DFT results

r2SCAN+rVV10 predicts that In3PTe2Se (Pmn21) has a density of 5.41 g/cm³, a cohesive energy of 3.18 eV/atom and a states at Fermi level of 0.005 per eV per atom.
r2SCAN+rVV10 gives HgCd4Te5 (I-4) a density of 6.18 g/cm³, an energy above competing phases of 3 meV/atom and a cohesive energy of 2.30 eV/atom.
r2SCAN predicts that Ta3Tc (P4/mmm) has a density of 15.70 g/cm³, an energy above competing phases of 17 meV/atom, a cohesive energy of 7.85 eV/atom and a states at Fermi level of 0.56 per eV per atom.
r2SCAN0 predicts that Sr16RuSi7O32 (P1) has a density of 4.70 g/cm³.
r2SCAN+rVV10 gives SbTe (P-3m1) a density of 6.39 g/cm³, an energy above competing phases of 2 meV/atom, a cohesive energy of 2.76 eV/atom and a states at Fermi level of 0.02 per eV per atom.
r2SCAN predicts that Ta4Sn (C2/m) has a density of 14.95 g/cm³, an energy above competing phases of 127 meV/atom, a cohesive energy of 6.98 eV/atom and a states at Fermi level of 0.83 per eV per atom.
r2SCAN+rVV10 predicts that Cs8Cu16ZrV7Se32 (P1) has a density of 5.03 g/cm³, an energy above competing phases of 14 meV/atom, a cohesive energy of 3.97 eV/atom and a states at Fermi level of 0.27 per eV per atom.
r2SCAN predicts that YTa7O19 (P-6c2) has a density of 8.29 g/cm³ and a cohesive energy of 7.41 eV/atom.
r2SCAN+rVV10 predicts that Cu4HfTe4 (I-42m) has a density of 7.19 g/cm³, an energy above competing phases of 54 meV/atom and a cohesive energy of 4.02 eV/atom.
r2SCAN gives Sr2NiSi (R3m) a density of 3.56 g/cm³, an energy above competing phases of 50 meV/atom, a cohesive energy of 3.60 eV/atom and a states at Fermi level of 0.94 per eV per atom.
r2SCAN gives La2IrCu3 (Pmmn) a density of 8.73 g/cm³, an energy above competing phases of 23 meV/atom, a cohesive energy of 4.81 eV/atom and a states at Fermi level of 0.63 per eV per atom.
r2SCAN+rVV10 gives zinc-blende mercury(II) selenide (F-43m) a density of 8.00 g/cm³, an energy above competing phases of 24 meV/atom, a cohesive energy of 1.93 eV/atom and a states at Fermi level of 0.01 per eV per atom. In the lab, it shows a density of 8.239 g/cm³ (tiemannite, calculated from X-ray cell) and a cohesive energy of 344 kJ/mol, or 1.78 eV per atom (heats of formation).